DFT results

## Zr2Ta3Ir(0001) surface (P63/mmc), Zr-terminated, with 3 Ta beneath
DFT (r2SCAN) results
vacuum work function: 3.0 eV

## Y2Ru2Si2C (C2/m), (20-1) surface, ending in YSi over Ru
DFT (r2SCAN) results
vacuum work function: 3.1 eV